Simulation summary

the second transition state in the aqueous cleavage of the Sn-O bond of Sn(OH)2F-OSn(OH)3 (a cluster model of SnO2) by H2O2 (keeping its O-O bond), 3 further explicit waters, etchant at 1 mol/L, a path on which the metal first binds the new group; at this point: H transfer by ωB97M-V/SMD//B3LYP-D4 → Sn-O Wiberg bond order (bond to the leaving group) 0.44, intrinsic atomic orbital charge on the central Sn 1.99 e, intrinsic atomic orbital charge on the leaving O -0.86 e
Sn(OH)F2-OSn(OH)3 cluster model of SnO2 at the first transition state of tin–oxygen bond scission by HF2⁻ in water, 3 further explicit waters, etchant at 1 mol/L, a path on which the metal first binds the new group; at this point: Sn-F forms and H transfer by ωB97M-V/SMD//B3LYP-D4 → Sn-O Wiberg bond order (bond to the leaving group) 0.42, intrinsic atomic orbital charge on the central Sn 2.07 e, intrinsic atomic orbital charge on the leaving O -0.86 e, Sn-F Wiberg bond order (forming bond) 0.04